With HSE, we obtain for the (110) surface of TiIrCoSi (F-43m) (8.3 Å film) (remark: not the ground state; doubtful: this k-mesh is coarse for a metal) a work function Φ of 4.58 eV. With r²SCAN, we obtain for the (010) face of monoclinic TaMo (C2/m) (t_film = 4.5 Å) a work function Φ of 4.55 eV. With r²SCAN, we obtain for a (100)-cut slab of SrPd4Si4 (thickness ≈ 8 Å, indices referred to the ordered cell, Pt substituted for the outermost Pd) a work function Φ of 4.40 eV. Calculations on the (110) face of cubic GdAu2In (Fm-3m) (t_film = 7.3 Å) with GGA-PBEsol yield a work function Φ of 3.73 eV.